HSE06 ΔSCF on r²SCAN+rVV10 geometries predicts that an O atom (in Cl3HHfInO2; bonded to Hf and In) of the adsorbed product of the step In-O-H* + HfCl4 → In-O-HfCl3* + HCl (earlier: InMe3 binds at O-H and loses Me as CH4, then H2O replaces the grafted group's Me with OH, releasing CH4 (twice)) on (101) face of alpha-cristobalite SiO₂ carrying 4.9 hydroxyls per square nanometre as single silanols (θ = 0.61 nm⁻²) (remark: not checked against measurements; the product may have lower forms) has a ΔEB(O 1s) relative to O bound to 2 H in H₂O(g) of -3.42 eV.

r²SCAN ΔSCF on r²SCAN+rVV10 geometries gives an O atom (in H2O, which has no bond to the surface; bonded to 2 H; accepting an H bond from O) of reacted H2O2 (split into OH (with H from the slab, on Si) and H2O (with no bond to the surface)) on Si-terminated (0001) surface of 4H-SiC with one hydrogen atom adsorbed on each terminal Si (θ = 1.02 nm⁻²) (remark: not checked against measurements; other products may be lower) a ΔEB(O 1s) relative to gas-phase H₂O₂ (O bonded to H and O) of -1.59 eV, an initial-state part of the O 1s shift (relative to O bonded to H and O in gaseous H2O2) of -0.42 eV and a final-state (screening) part of the O 1s shift (relative to O bonded to H and O in gaseous H2O2) of -1.17 eV.

PBEsol ΔSCF on HSE06 geometries gives an O atom (bonded to 2 Si at 1.67 to 1.68 Å and 1 In at 2.34 Å; 5.4 Å from the defect's centre; 2.9 Å into the amorphous SiO2 from the interface) at an O vacancy (charge +2; 1.3 Å into the amorphous InGaZnO4 from the interface) in a stack of amorphous SiO2 on amorphous InGaZnO4 (remark: atoms' shifts narrowly missed their lab check; one small model of the interface; includes a wider rearrangement of the stack; atoms move off their sites; includes this model's interface dipole; not converged with the cell's size) a ΔEB(O 1s) referenced to the average line position inside the a-InGaZnO₄ layer without the defect of 2.54 eV and a ΔE_init(O 1s) relative to the mean binding energy inside defect-free a-InGaZnO₄ of 1.14 eV.

HSE06 ΔSCF on r²SCAN geometries predicts that an O atom (neighbours Ga at 1.82 Å (which has 4 O), In at 2.05 Å (5 O), In at 2.22 Å (7 O); 2.52 Å from the defect) at an O vacancy holding two H (charge 0; as two H on metals; the missing O was bonded to 1 In and 2 Ga; nearest metals Ga at 1.8 Å, In at 2.2 Å, Ga at 2.5 Å, Ga at 2.9 Å and Ga at 3.5 Å) in amorphous In-Ga oxide (In:Ga = 3:1) (remark: not checked against measurements; a learned potential made the glass) has an O 1s core-level shift (CLS) from the mean O binding energy in the pristine film of -0.21 eV.

HSE06 ΔSCF on r²SCAN+rVV10 geometries gives a surface O atom (bonded to 4 La; 2.4 Å below the surface's top heavy atom; one of 5 alike) of hydroxylated hexagonal La2O3(0001), with 10.0 OH per nm² (remark: its lab check passed, but had no case like this; one of several forms of this termination; the surface is metastable, as it has a lower form; the substrate's O line converged slowly; a little less sure, as it converged slowly) a XPS chemical shift of O 1s from the substrate component of 0.10 eV.

r²SCAN ΔSCF on HSE06 geometries predicts that an O atom (bonded to 2 Si at 1.62 to 1.69 Å with an angle of 140°; 3.4 Å from the defect's centre; 1.0 Å into the amorphous SiO2 from the Si/SiO2 interface at the channel's upper face) at a Si dangling bond (backed by three Si) (charge -1; 0.2 Å into the Si from the Si/SiO2 interface at the channel's upper face) in a stack of HfO₂/SiO₂ gate stack on Si(001) (remark: atoms' shifts narrowly missed their lab check; one small model of the interface) has a ΔBE of O 1s (reference: mean line inside the a-SiO₂ on top of the channel, defect absent) of -1.19 eV.

LAK ΔSCF on r²SCAN geometries gives an O atom (of a hydroxyl; neighbours Ga at 1.96 Å (which has 4 O), Zn at 2.03 Å (4 O), In at 2.48 Å (5 O); H at 0.983 Å; 0.98 Å from the defect) at interstitial H (charge -1; as a hydroxyl; nearest metals Zn at 2.3 Å, Ga at 2.4 Å, Zn at 2.6 Å, Ga at 2.7 Å and Zn at 2.7 Å) in amorphous InGaZnO4 (remark: a learned potential made the glass; the structure isn't a minimum in HSE06; it may ionize in a larger cell; metals trap two of the electrons, and in HSE06 such forms are almost never as stable as charge +1; includes a lasting rearrangement of the glass; without the cell's charged background, about 0.2 eV higher per unit of positive charge) an O 1s core-level shift (CLS) from the mean O binding energy in the pristine film of 1.72 eV.

r²SCAN ΔSCF predicts that a random atom in In-Ga-Zn oxide (amorphous, 3:2:1 metal atomic ratio) (undefected) (remark: not checked against measurements; a learned potential made the glass) has a chemical shift of the O 1s binding energy with respect to its average in the defect-free film, averaged over the 4 O atoms bound to 2 In and 1 Ga of -0.03 eV, a chemical shift of the O 1s binding energy with respect to its average in the defect-free film, averaged over the 3 O atoms bound to 3 In and 1 Ga of 0.07 eV, a Zn 2p ⟨ΔEb⟩ over 4 sites (zero at the mean Zn binding energy of the film without defects) of -0.02 eV, a Zn 2p BE shift vs. the defect-free film's Zn mean (lowest of 4 sites) of -0.28 eV, a Zn 2p chemical shift with respect to the average Zn 2p binding energy in the defect-free film, highest of 4 sites of 0.23 eV and a Zn 2p XPS BE shift variability between sites (1 SD, n = 4) of 0.22 eV.

r²SCAN ΔSCF gives an O atom (of a hydroxyl; neighbours In at 2.24 Å (which has 5 O), In at 2.31 Å (6 O), In at 2.44 Å (5 O); H at 0.972 Å; 0.97 Å from the defect) at interstitial H (charge -1; as a hydroxyl; nearest metals In at 2.6 Å, In at 2.7 Å, In at 2.7 Å, In at 3.2 Å and In at 3.2 Å) in amorphous In2O3 (remark: a learned potential made the glass; it may ionize in a larger cell; metals trap two of the electrons, and in HSE06 such forms are almost never as stable as charge +1; includes a lasting rearrangement of the glass; without the cell's charged background, about 0.2 eV higher per unit of positive charge) an O 1s core-level shift (CLS) from the mean O binding energy in the pristine film of 1.69 eV.

r²SCAN ΔSCF predicts that an O atom (of a hydroxyl; neighbours In at 2.17 Å (which has 6 O), In at 2.21 Å (6 O), In at 2.63 Å (5 O); H at 0.972 Å; 0.97 Å from the defect) at an O vacancy holding two H (charge +2; as one H on metal and a hydroxyl; the missing O was bonded to 2 In, 1 Ga and 1 Zn; nearest metals Zn at 2.0 Å, Ga at 2.1 Å, In at 2.5 Å, In at 2.9 Å and Ga at 3.2 Å) in In-Ga-Zn oxide (amorphous, 1:2:1 metal atomic ratio) (remark: a learned potential made the glass; without the cell's charged background, about 0.2 eV higher per unit of positive charge) has an O 1s core-level shift (CLS) from the mean O binding energy in the pristine film of 1.40 eV.

HSE06 ΔSCF on r²SCAN geometries gives interstitial N in monoclinic gallium oxide (charge -1, on the O site with 3 Ga at 1.84 to 1.94 Å, atom: O with 1 N at 1.44 Å and 2 Ga at 1.98 Å, part of the defect) (remark: such values missed their lab check) an O 1s XPS chemical shift vs. the mean of all oxygen sites in the defect-free crystal of -0.35 eV.

r²SCAN ΔSCF predicts that an O atom (of a hydroxyl; neighbours Ga at 1.88 Å (which has 4 O), Ga at 2.12 Å (5 O), In at 2.39 Å (6 O); H at 0.999 Å; 1.0 Å from the defect) at interstitial H (charge +1; as a hydroxyl; nearest metals Ga at 2.3 Å, Ga at 2.3 Å, Ga at 2.5 Å, Ga at 2.9 Å and In at 3.2 Å) in amorphous In-Ga oxide (In:Ga = 1:1) (remark: a learned potential made the glass; without the cell's charged background, about 0.2 eV higher per unit of positive charge) has an O 1s core-level shift (CLS) from the mean O binding energy in the pristine film of 1.42 eV.

HSE06 ΔSCF on r²SCAN geometries gives an O atom (neighbours Zn at 1.99 Å (which has 4 O), Zn at 2.03 Å (4 O), Zn at 2.05 Å (4 O), In at 2.11 Å (5 O)) in In-Ga-Zn oxide (amorphous, 1:3:2 metal atomic ratio) (no defects, quench #5) (remark: not checked against measurements; a learned potential made the glass) an O 1s core-level shift (CLS) from the mean O binding energy in the pristine film of -0.32 eV.

PBEsol ΔSCF on r²SCAN geometries gives a substitutional Na impurity at the Zn site neighboring a substitutional Al impurity at the Zn site in ZnO (zinc oxide) (charge 0, atom: O with 1 Al at 1.75 Å, 2 Zn at 1.98 to 1.99 Å and 1 Na at 2.23 Å, 1.7 Å from the defect) (remark: such values missed their lab check) a ΔEB(O 1s) relative to the perfect crystal of 0.05 eV.

HSE06 ΔSCF predicts that an O atom (bonded to 2 Al at 1.79 to 1.83 Å and 1 Zn at 2.11 Å; 4.1 Å from the defect's centre; 0.6 Å into the amorphous Al2O3 from the interface) at an O vacancy with 2 N in place of 2 O beside it (charge +2; 1.2 Å into the amorphous Al2O3 from the interface) in a stack of a-Al₂O₃/a-InGaZn₄O₇ stack (remark: atoms' shifts narrowly missed their lab check; one small model of the interface; includes a wider rearrangement of the stack) has a ΔEB(O 1s) relative to the same atom in the defect-free system of 1.67 eV.

RPBE ΔSCF on r²SCAN+rVV10 geometries gives an O atom (in C4CrO4; bonded to C, and to Ru of the surface; O-C 1.22 Å, O-surface Ru 2.19 Å) of reacted Cr(CO)6 (split into C4CrO4 (on Ru) and 2 × CO (on Ru)) on bare Ru(0001) (coverage 0.99 per nm²) (remark: not checked against measurements; other products may be lower) an O 1s binding energy shift relative to O bonded to C in gas-phase Cr(CO)₆ (work function of the adsorbate-free surface added) of -3.91 eV.

r²SCAN ΔSCF gives an O atom (bonded to 2 Hf at 2.00 to 2.03 Å and 1 Ru at 2.32 Å; 2.4 Å into the amorphous HfO2 from the electrode's outer plane) in a stack of a-HfO₂ between ruthenium (0001) contacts (remark: atoms' shifts narrowly missed their lab check; one small model of the interface; the stack has a lower, rebuilt form; the shift's zero is unsure by a few tenths of an eV) an O 1s peak shift toward higher binding energy from the average position in a-HfO₂ at 3 to 5.5 Å from the metal surface of -0.18 eV.

LAK ΔSCF on r²SCAN geometries gives an O atom (of a hydroxyl; neighbours Zn at 2.03 Å (which has 5 O), Zn at 2.10 Å (4 O), In at 2.23 Å (5 O); H at 0.976 Å; 0.98 Å from the defect) at interstitial H (charge +1; as a hydroxyl; nearest metals Zn at 2.5 Å, Zn at 2.6 Å, In at 2.8 Å, Zn at 2.9 Å and Zn at 3.0 Å) in amorphous In-Ga-Zn oxide (In:Ga:Zn = 2:1:2) (remark: a learned potential made the glass; without the cell's charged background, about 0.2 eV higher per unit of positive charge) an O 1s core-level shift (CLS) from the mean O binding energy in the pristine film of 2.59 eV.

RPBE ΔSCF on r²SCAN+rVV10 geometries gives an O atom (in C2F3O2; bonded to C) of reacted CF3COOH (split into C2F3O2 (on Mo) and H (on Mo)) on O(2×1)/Mo(110) with threefold-hollow adsorption at θ_O = 0.5 (θ = 0.89 nm⁻²) (remark: not checked against measurements; other products may be lower) an O 1s binding energy shift relative to O bonded to C in gas-phase CF₃COOH (work function of the adsorbate-free surface added) of -3.12 eV.

PBEsol ΔSCF on r²SCAN geometries gives a vacant N site neighboring a substitutional Al impurity at the Si site in Si₂N₂O (disilicon dinitride oxide) (No. 36) (charge 0, atom: O with 1 Si at 1.61 Å and 1 Al at 1.67 Å, 1.7 Å from the defect) (remark: such values missed their lab check) a ΔEB(O 1s) relative to the perfect crystal of -0.63 eV.

HSE06 ΔSCF on r²SCAN geometries predicts that a hydroxyl's O at interstitial H (charge -1; with two electrons trapped on metals) in amorphous In-Ga mixed oxide with a molar In-to-Ga ratio of 1:2 (remark: a learned potential made the glass; without the cell's charged background, about 0.2 eV higher per unit of positive charge; some sites may ionize in a larger cell; most sites include a lasting rearrangement of the glass; most sites are probably less stable than at charge +1) has an O 1s ⟨ΔEb⟩ over 8 sites (zero at the mean O binding energy of the film without defects) of 0.75 eV, an O 1s BE shift vs. the defect-free film's O mean (lowest of 8 sites) of 0.19 eV and an O 1s chemical shift with respect to the average O 1s binding energy in the defect-free film, highest of 8 sites of 1.66 eV.

HSE06 ΔSCF predicts that an O atom (bonded to 2 Si at 1.61 to 1.65 Å with an angle of 152°; 4.2 Å from the defect's centre; 0.9 Å into the amorphous SiO2 from the interface) at interstitial H (charge -1; 0.6 Å into the amorphous SiO2 from the interface) in a stack of SiO2 on Si(111) (remark: atoms' shifts narrowly missed their lab check; one small model of the interface; a lower structure may be missing) has a ΔEB(O 1s) referenced to the average line position inside the a-SiO₂ layer without the defect of -1.39 eV.

r²SCAN ΔSCF on HSE06 geometries gives an O atom (bonded to 1 N at 1.54 Å and 2 Al at 1.79 to 1.80 Å; bonded to the added N; 4.3 Å into the amorphous Al2O3 from the interface) at an O vacancy with added N (charge +1; 5.2 Å into the amorphous Al2O3 from the interface) in a stack of amorphous Al2O3 on amorphous In3GaZn2O8 (remark: atoms' shifts narrowly missed their lab check; one small model of the interface; includes a wider rearrangement of the stack) a ΔEB(O 1s) relative to the same atom in the defect-free system of 1.57 eV.

HSE06 ΔSCF on r²SCAN geometries gives an O atom (neighbours Ga at 1.93 Å (which has 5 O), In at 2.12 Å (6 O), In at 2.27 Å (6 O), In at 2.58 Å (6 O); 2.44 Å from the defect) at interstitial H (charge -1; as H on metal; nearest metals In at 1.9 Å, In at 2.2 Å, In at 2.5 Å, In at 2.6 Å and Zn at 3.2 Å) in In-Ga-Zn oxide (amorphous, 4:1:1 metal atomic ratio) (remark: not checked against measurements; a learned potential made the glass; usually not the lowest form at this charge; includes a lasting rearrangement of the glass; without the cell's charged background, about 0.2 eV higher per unit of positive charge) an O 1s core-level shift (CLS) from the mean O binding energy in the pristine film of -0.54 eV.

r²SCAN ΔSCF gives a silicon–oxygen divacancy in zircon-type hafnium silicate (charge -2, atom: O with 2 Hf at 1.96 Å, 1.8 Å from the defect) (remark: such values missed their lab check) a ΔEB(O 1s) relative to the perfect crystal of -2.67 eV, an O 1s initial-state CLS vs. defect-free bulk of -2.00 eV and a core-hole screening component of the oxygen 1s XPS chemical shift vs. the defect-free crystal of -0.67 eV.

r²SCAN ΔSCF gives an O atom (bonded to 2 Zr at 2.10 to 2.33 Å and 2 Hf at 2.15 to 2.20 Å; 4.1 Å into the orthorhombic Hf0.5Zr0.5O2 from the electrode's outer plane that the polarization points towards) in a stack of W(001)/o-Hf₀.₅Zr₀.₅O₂/W(001) heterostructure with excess O at an areal density of 6.0 nm⁻² (remark: atoms' shifts narrowly missed their lab check; one small model of the interface; the stack has a lower, rebuilt form; the shift's zero is unsure by a few tenths of an eV) an O 1s core-level shift relative to the mean binding energy in orthorhombic Hf₀.₅Zr₀.₅O₂ 3 to 5.5 Å from the metal of 0.35 eV.

LAK ΔSCF on r²SCAN geometries gives an O atom (bonded to 1 Ti at 1.92 Å and 3 Hf at 2.19 to 2.43 Å; bonded to the added Ti; 4.2 Å into the monoclinic HfO2(010) from the electrode's outer plane) at Ti on Hf's site (3.2 Å into the monoclinic HfO2(010) from the electrode's outer plane) in a stack of monoclinic HfO2(010) between TiN(001) electrodes with 3.7 more O per nm² (remark: atoms' shifts narrowly missed their lab check; one small model of the interface) a ΔEB(O 1s) relative to the same atom in the defect-free system of 0.05 eV.

HSE06 ΔSCF on r²SCAN geometries predicts that a substitutional Mo impurity at the Zr site in monoclinic zirconia (charge +2, atom: O with 1 Mo at 1.83 Å and 2 Zr at 2.25 to 2.31 Å, 1.8 Å from the defect) (remark: such values missed their lab check) has a ΔEB(O 1s) relative to the same site in the perfect lattice of 1.47 eV and an O 1s XPS chemical shift vs. the mean of all oxygen sites in the defect-free crystal of 1.22 eV.

HSE06 ΔSCF on r²SCAN geometries predicts that an O atom (neighbours Ga at 1.91 Å (which has 4 O), Zn at 1.97 Å (4 O), Zn at 2.03 Å (4 O), Zn at 2.03 Å (4 O)) in amorphous Ga-Zn mixed oxide with a molar Ga-to-Zn ratio of 1:5 (no defects, quench #1) (remark: not checked against measurements; a learned potential made the glass) has an O 1s core-level shift (CLS) from the mean O binding energy in the pristine film of 0.30 eV.

PBEsol ΔSCF on r²SCAN geometries gives interstitial H neighboring a substitutional Ge impurity at the Al site in alpha-alumina (No. 167) (charge 0, atom: O with 3 Al at 1.83 to 1.95 Å and 1 Ge at 2.02 Å, 2.0 Å from the defect) (remark: such values missed their lab check) a ΔEB(O 1s) relative to the perfect crystal of -0.54 eV.

PBEsol ΔSCF on r²SCAN geometries gives an O atom (bonded to 3 Hf at 2.09 to 2.27 Å and 1 W at 2.15 Å; 2.1 Å into the monoclinic HfO2(010) from the electrode's outer plane) in a stack of monoclinic HfO2(010) between W(110) electrodes (remark: atoms' shifts narrowly missed their lab check; one small model of the interface; the shift's zero is unsure by a few tenths of an eV) a ΔEB(O 1s) relative to the m-HfO₂(010) average taken 3–5.5 Å from the metal electrode of 0.38 eV, an initial-state component of the O 1s binding-energy shift, referenced to the average peak position in m-HfO₂(010) between 3 and 5.5 Å from the metal of 0.71 eV and an O 1s core-level shift (CLS), final-state part only, relative to the mean BE 3–5.5 Å from the metal in the monoclinic HfO₂(010) layer of -0.33 eV.

r²SCAN ΔSCF gives Mg on Hf's site next to a vacancy of O in HfZrO4 (Pc) (polar orthorhombic phase, Hf and Zr in alternate (001) planes, charge -2, on the O site with 2 Hf at 2.13 to 2.25 Å and 2 Zr at 2.13 to 2.26 Å, atom: O with 2 Zr at 2.06 to 2.22 Å, 1 Hf at 2.21 Å and 1 Mg at 2.22 Å, 2.2 Å from the defect) (remark: such values missed their lab check) a ΔEB(O 1s) relative to the same site in the perfect lattice of -0.74 eV, an O 1s XPS chemical shift vs. the mean of all oxygen sites in the defect-free crystal of -0.51 eV, an initial-state component of the oxygen 1s XPS chemical shift, referenced to the same crystallographic site in the defect-free host of -0.69 eV and a final-state contribution to the O 1s core-level shift relative to the same site in the perfect crystal of -0.05 eV.